With GGA-PBEsol, we obtain for HfZrN2 in C2/m (under +1.2% shear between [100] and [010]) a mean nearest-neighbour distance of 2.244 angstrom, a shortest Zr–neighbor distance in the first coordination shell of 2.260 angstrom and a longest Zr bond length in the first coordination shell of 2.296 angstrom.
With r²SCAN, we obtain for MgZn4O5 in I-4m2 (-2.25% uniaxial strain along [001], other dimensions held) a mean nearest-neighbour distance of 1.957 angstrom, a shortest O–neighbor distance in the first coordination shell of 1.944 angstrom and a longest O bond length in the first coordination shell of 1.965 angstrom.
Calculations on ScGa2AlN4 in P-42m ((001)-plane biaxial strain: +1%, cell clamped out of plane) with GGA-PBEsol yield a mean nearest-neighbour distance of 1.955 angstrom, a shortest N–neighbor distance in the first coordination shell of 1.922 angstrom and a longest N bond length in the first coordination shell of 2.067 angstrom.
Calculations on Hf3Nb3Al2C4 in P-3m1 (+1.5% [0001] uniaxial strain, lateral dimensions fixed) with GGA-PBE yield a mean nearest-neighbour distance of 2.346 angstrom, a shortest Nb–neighbor distance in the first coordination shell of 2.192 angstrom and a longest Nb bond length in the first coordination shell of 2.280 angstrom.
With GGA-PBEsol, we obtain for HfVO4 in Cmmm ((001)-plane biaxial strain: +3%, cell clamped out of plane) a mean nearest-neighbour distance of 1.994 angstrom, a shortest V–neighbor distance in the first coordination shell of 1.977 angstrom and a longest V bond length in the first coordination shell of 1.985 angstrom.
Calculations on SnGe6Si in P3m1 (+3% [0001] uniaxial strain, lateral dimensions fixed) with GGA-PBEsol yield a mean nearest-neighbour distance of 2.496 angstrom, a shortest Ge–neighbor distance in the first coordination shell of 2.473 angstrom and a longest Ge bond length in the first coordination shell of 2.587 angstrom.
Calculations on CaCl2 in R-3m (on the lattice of CdCl2) with PBE+D3(BJ) yield a mean nearest-neighbour distance of 2.686 angstrom and an average Ca-site bond length (6 nearest neighbors) of 2.686 angstrom.
Calculations on W2CrS6O3 in Cmmm (using the W2MoS6O3 cell parameters) with GGA-PBEsol (remark: doubtful) yield a mean nearest-neighbour distance of 2.102 angstrom and an average Cr-site bond length (2 nearest neighbors) of 1.886 angstrom.
Calculations on SrBiO2I in Cmcm ((010)-plane biaxial strain: +1%, cell clamped out of plane) with GGA-PBEsol yield a mean nearest-neighbour distance of 2.543 angstrom, a shortest I–neighbor distance in the first coordination shell of 3.538 angstrom and a longest I bond length in the first coordination shell of 4.514 angstrom.
Calculations on MnFeCo2Pt2Ni2 in P4/mmm ((001)-plane biaxial strain: +2.4%, cell clamped out of plane) with GGA-PBE yield a mean nearest-neighbour distance of 2.556 angstrom, a shortest Mn–neighbor distance in the first coordination shell of 2.578 angstrom and a longest Mn bond length in the first coordination shell of 2.734 angstrom.
With GGA-PBE, we obtain for Cd3Tl in R-3m (remark: doubtful) a mean nearest-neighbour distance of 3.171 angstrom, a unit-cell edge length a of 3.345 angstrom and a c-axis lattice parameter of 31.04 angstrom.
Calculations on ScBi2GaO6 in R-3 (-3% biaxial strain in the (0001) plane, other dimensions held) with GGA-PBEsol yield a mean nearest-neighbour distance of 2.037 angstrom, a shortest O–neighbor distance in the first coordination shell of 1.950 angstrom and a longest O bond length in the first coordination shell of 2.049 angstrom.
With GGA-PBEsol, we obtain for Ni3Al4 in C2/m (+1% [010] uniaxial strain, lateral dimensions fixed) a mean nearest-neighbour distance of 2.398 angstrom, a shortest Al–neighbor distance in the first coordination shell of 2.379 angstrom and a longest Al bond length in the first coordination shell of 2.503 angstrom.
With r²SCAN, we obtain for In4Al2P3Sb3 in Cm (+3.6% [100] uniaxial strain, lateral dimensions fixed) a mean nearest-neighbour distance of 2.601 angstrom, a shortest P–neighbor distance in the first coordination shell of 2.494 angstrom and a longest P bond length in the first coordination shell of 2.627 angstrom.
With r2SCAN+D3(BJ), we obtain for Zr4Se5S3 in Cm (using the Mo4Se5S3 cell parameters) a mean nearest-neighbour distance of 2.489 angstrom and an average Zr-site bond length (6 nearest neighbors) of 2.573 angstrom.
Calculations on AgCuAl2 in P-6m2 ((10-10)-plane biaxial strain: +3%, cell clamped out of plane) with GGA-PBEsol yield a mean nearest-neighbour distance of 2.656 angstrom, a shortest Al–neighbor distance in the first coordination shell of 2.596 angstrom and a longest Al bond length in the first coordination shell of 2.935 angstrom.